SrCuMnTe$_3$ [P2$_1$/m]
functional: DFT-HSE06
average DOS within approximately ±0.4 eV of the Fermi level: 0.402 states/eV per atom
spin polarization around the Fermi energy: 70.95 %
maximum local spin moment: 4.494 μ_B

Nb$_4$AlC$_3$ MAX phase, Li at the Al position, 12.5% Li doping
functional: r2SCAN+SOC
average DOS within approximately ±0.4 eV of the Fermi level: 0.259 states/eV per atom

SrPtCuGa$_2$ [P4/nmm]
functional: rSCAN
average DOS within approximately ±0.4 eV of the Fermi level: 0.431 states/eV per atom

Sr$_3$Pd$_4$Bi$_2$Sb$_2$ [P$\bar{3}$m1], Sn at the Sb position, 25% Sn doping
functional: HISS
average DOS within approximately ±0.4 eV of the Fermi level: 0.307 states/eV per atom

Co$_2$HfSi$_2$ [I4/mmm], Sb at the Si position, site fraction 1/10
functional: DFT-PBEsol
average DOS within approximately ±0.4 eV of the Fermi level: 0.596 states/eV per atom

MgYSn$_2$ [P4/mmm], Li at the Mg position, site fraction 1/8
functional: r2SCAN+SOC
average DOS within approximately ±0.4 eV of the Fermi level: 0.447 states/eV per atom

Sr2Rh3PdGe4 [P-4m2], neutral Rh vacancy (5-fold site), 30-atom cell
functional: DFT-r2SCAN
average DOS within approximately ±0.4 eV of the Fermi level: 0.568 states/eV per atom

Mo3Ru5 [P-6m2]
functional: TM
average DOS within approximately ±0.4 eV of the Fermi level: 0.957 states/eV per atom